Calculated properties

| Formula | Symmetry | Case | Functional | Remark | Result |
|---|---|---|---|---|---|
| BN | F-43m | N vacancy | HSE06 hybrid DFT | v_N can rearrange into a lower defect | ε(0/−1) − E_v 4.71 eV; E_c − ε(0/−1) 1.08 eV |
| Zn2MoO7Se | P21 | (0 0 1) facet, terminated by OSe over 2 O, from the bulk band edges | HSE06 hybrid DFT | - | ionization potential 8.36 eV |
| rocksalt TbN | - | (2 1 0) facet, terminated by TbN over TbN | r2SCAN meta-GGA | 4f levels left out | calculated surface band gap 0.31 eV |
| Sn2OCN2 | Pccn | Sb at the Sn position | r2SCAN with HSE06 band edges | further charges may be stable | zero-phonon energy for hole capture at a centre of charge -3 1.38 eV; E_rel (h⁺ capture at q = -3) 0.50 eV; average phonon energy for hole capture in charge state -3 49 meV; classical barrier for nonradiative hole capture in charge state -3 0.39 eV; luminescence band maximum for radiative capture of a hole by the defect with charge -3 0.88 eV; spectral width of the emission at T = 300 K (h⁺ capture, initial q = -3) 0.43 eV |
| ScI3 | R-3 | Mg at the Sc position, in the growth that favours it most | r2SCAN+rVV10 with HSE06 band edges | further charges may be stable | E_f(q = 0, E_F = E_VBM) 1.74 eV; E_f(q = -1, E_F = E_VBM) 2.40 eV |
| chalcopyrite GaAgSe2 | - | (1 0 2) facet, terminated by Se over Ag2Ga2Se2, from the bulk band edges | r2SCAN+rVV10 | - | ionization potential 5.67 eV |
| In3CuP2Te2 | P-4m2 | missing Cu atom | HSE06 hybrid DFT | - | ε(0/−1) − E_v 0.04 eV; E_c − ε(0/−1) 0.76 eV |
| W0.238Mo0.762Si2 | I4/mmm | disordered solid solution | r2SCAN meta-GGA | - | average first-neighbour W–Si interatomic distance 2.61 angstrom; average first-neighbour Mo–Si interatomic distance 2.61 angstrom |